Simulation summary

## Ti₂La₂SiO₉ (space group C2/m, No. 12)
HSE06 results
calculated maximum bandgap in the neighbourhood of the Fermi energy: 4.371 eV
calculated gap between the highest occupied and lowest unoccupied levels: 4.371 eV